Computed values

| formula | symmetry | system | functional | remark | formation energy [eV] |
|---|---|---|---|---|---|
| perovskite KNiF3 | Pm-3m | neutral Ni vacancy, 40-atom cell, from the pure elements | revPBE | doubtful: it includes the strain energy of another functional's geometry | 2.08 |
| AlPO4 | I-4 | neutral Al-on-P antisite, under -1% of biaxial strain in the (001) plane, 30-atom cell, from the pure elements | GGA-PBEsol | - | 4.87 |
| polar orthorhombic hafnia | Pca21 | neutral Hf-site vacancy, Hf-rich limit, 24-atom supercell | SevenNet-l3i5+D3(BJ) (machine-learned potential) | - | 16.65 |
| Cd2SeTe2Zn | P3m1 | neutral Te-site vacancy (next to 1 Cd and 3 Zn), pure-element reservoirs, 24-atom supercell | GGA-PBEsol | - | 2.83 |
| Ta2NbN3 | P-6m2 | neutral N vacancy (next to 3 Nb and 3 Ta), 24-atom cell, from the pure elements | vdW-DF-cx | doubtful: it includes the strain energy of another functional's geometry | 5.52 |
| ordered W0.5Mo0.5S0.75Se1.25 | P3m1 | neutral Mo antisite on the W site (site 1 of 2), pure-element reservoirs, 36-atom supercell | r2SCAN+SOC | doubtful: it includes the strain energy of another functional's geometry | -0.43 |
| CdTe3Zn2 | P3m1 | neutral Te-site vacancy (next to 4 Zn), pure-element reservoirs, 24-atom supercell | GGA-PBEsol | - | 2.99 |
| MoNbS8W2 | Pmm2 | neutral S antisite on the W site (site 1 of 2), pure-element reservoirs, 24-atom supercell | PET-OMAD-S (machine-learned potential) | doubtful: it includes the strain energy of another functional's geometry | 4.93 |
| In4Al2As3Sb3 | P1 | neutral As vacancy (site 2 of 3), 24-atom cell, from the pure elements | PBE+D3(BJ) | doubtful: it includes the strain energy of another functional's geometry | 2.54 |
| NiAl3 | Cmmm | neutral Al vacancy (next to 8 Al and 4 Ni), 48-atom cell, Ni-rich | r²SCAN | - | 0.71 |
| Co3Si5Zn | P3m1 | neutral Co antisite on the Zn site, pure-element reservoirs, 36-atom supercell | MACE-MPA-0 (machine-learned potential) | - | 0.02 |
| cubic cadmium sulphide | F-43m | neutral Cd self-interstitial, Cd-rich limit, 32-atom supercell | MACE-MPA-0+D3(BJ) (machine-learned potential) | - | 1.98 |
| CuPSr | P63/mmc | neutral P-site vacancy, pure-element reservoirs, 24-atom supercell | r²SCAN | - | 4.04 |
| layered hexagonal aluminum nitride | - | neutral H interstitial, N-rich limit, 48-atom supercell | BLYP+D3 | doubtful: it includes the strain energy of another functional's geometry | 3.10 |
| NaLiTaNbO6 | R3 | neutral Ta vacancy, 40-atom cell, from the pure elements | r²SCAN | - | 17.97 |
| MoSeS | P-3m1 | neutral S-on-Mo antisite (next to 6 Se), 36-atom cell, from the pure elements | rev-vdW-DF2 | - | 4.81 |